formula  space group  functional  density of states within about 0.4 eV of the Fermi level [states/eV per atom]  highest zone-centre vibration of the computed cell [cm⁻¹]  energy of mixing from ZrCoSi and TiCoSi in the P4/nmm structure [meV/atom]
orthorhombic ZrTiCo2Si2  Imma, No. 74  r²SCAN  0.639  436.0  24.63